Task: estimate the PBEsol+D3(BJ) result for ordered Cs2As0.5P2.5 in Cm (remark: doubtful: the cell and its end members may not have kept one structure).
Answer: ΔE_mix vs. Fmmm Cs2As3 and Fmmm Cs2P3 11.53 meV/atom